Calculated properties

gas-phase reaction SnCl3(OMe) → SnCl3 + OMe
functional: CCSD(T)//PBE0-D3(BJ)
remark: not checked against measurements
bond dissociation enthalpy at 298 K: 310.0 kJ/mol

gas-phase reaction IrCp(CO)(PF3) → IrCp(PF3) + CO
functional: r2SCAN-D4//PBE0-D3(BJ)
remark: not checked against measurements
bond dissociation enthalpy at 298 K: 310.0 kJ/mol